crystal & space group & system & method & remark & Zr-rich equilibrium activation enthalpy of diffusion via V_N, with its most stable site as the zero of energy [eV] & Q (V_N mechanism, equilibrium, N-rich, from the most stable site) [eV] \\
\hline
ZrN (zirconium nitride) & Fm$\bar{3}$m & palladium impurity atoms dissolved, chemical potentials bounded by the elemental phases or spontaneous vacancy formation, competing compounds not considered & r²SCAN & this method missed its lab check & 3.35 & 8.76 \\